Computed values

With DFT-HSE06, we obtain for CsRbAgBi (#11) a volume of 42.9 Å³ per atom.
Calculations on CrMoC2 (#187) with MACE-MPA-0 (machine-learned potential) yield a lowest optical phonon at the zone centre (negative if imaginary) of 184.2 cm⁻¹.
Calculations on CO2-III (Cmce) with DFT (LDA) yield a mean electron effective mass of 1.34 electron masses.
With rSCAN, we obtain for RbNaMnH6 (#216) (remark: doubtful) a hole mass (harmonic mean over directions) of 2.968 m_e.
With PET-OMat-S (machine-learned potential), we obtain for Ti6RhCu (#47) an energy relative to the I4/mmm order of 8.955 meV/atom.
With DFT-PBEsol, we obtain for Mn2FeGa (#123) a lowest optical phonon at the zone centre (negative if imaginary) of 152.8 cm⁻¹.
Calculations on Hf3PtSe8 (P-1) (C2/m order) with rev-vdW-DF2 yield a volume of 24.2 Å³ per atom.
With DFT-r2SCAN, we obtain for Gd2CN2O2 (P-3m1) (-0.8% biaxial strain in the (0001) plane) a largest spin moment on one atom of 6.752 μB, an energy relative to the unstrained cell of 1.456 meV/atom and a mean in-plane stress, positive in tension of -1.737 GPa.
With DFT-r2SCAN, we obtain for MgTa4InC2 (#187) a volume of 15.6 Å³ per atom.
With DFT (LDA), we obtain for a sheet of BiOI (+1.5% biaxial strain in its plane) an ionization potential of 6.55 eV.
With OFR2, we obtain for Sr3Hg2Sn2 (#71) a density of states within about 0.2 eV of the Fermi level of 0.447 states/eV per atom.
Calculations on 87R-SiC (+1.5% uniaxial strain along [1-100], other dimensions held) with Tersoff (force field) yield an energy relative to the unstrained cell of 3.460 meV/atom and a uniaxial stress, positive in tension of 7.085 GPa.
Calculations on FeRh2Ga3 (#123) (on the lattice of FeRh2Al3) with optB86b-vdW yield a calculated band gap of 0.00 eV.
Calculations on V3Te2Se2 (#12) (spins ferromagnetic) with TM yield a net magnetic moment of 0.24 μB per atom.
Calculations on C20H20F6O4PS12 (P-1) (at 6 GPa) with r2SCAN+D3(BJ) yield a lowest optical phonon at the zone centre (negative if imaginary) of 55.67 cm⁻¹.
Calculations on Li2ThAs2 (#164) with r2SCAN+SOC yield a formation energy of -1.22 eV per atom.
With DFT-r2SCAN, we obtain for InAl3STe5 (#8) a hole mass (harmonic mean over directions) of 0.503 m_e.
With DFT-HSE06, we obtain for Cd4Ga6O12S (#217) a calculated band gap of 3.53 eV.
Calculations on Tl2MnSnTe4 (I-42m) (-2% biaxial strain in the (001) plane) with DFT-r2SCAN yield a net magnetic moment of 0.00 μB per atom.
With rVV10+SOC, we obtain for VPtS2Se2 (#6) a net magnetic moment of 0.16 μB per atom.
Calculations on CsBrF6 (#166) with DFT-r2SCAN yield an elastic constant C33 of 35.94 GPa, an elastic constant C44 of 1.52 GPa, a Poisson's ratio (Hill average) of 0.352, a longitudinal speed of sound in a polycrystal of 2.584 km/s, a transverse speed of sound in a polycrystal of 1.234 km/s and an elastic Debye temperature of 156.7 K.
With DFT-PBEsol, we obtain for LiMnSbO (Pmma) a density of states within about 0.4 eV of the Fermi level of 0.264 states/eV per atom and a largest spin moment on one atom of 2.808 μB.
Calculations on Cd2CoHgTe4 (#25) with DFT-PBEsol (remark: doubtful: it relaxed to a cell whose proportions differ from the given one's by over 8%) yield a net magnetic moment of 0.00 μB per atom.
Calculations on PbTaO3 (#221) with DFT-HSE06 yield a density of states within about 0.4 eV of the Fermi level of 0.354 states/eV per atom.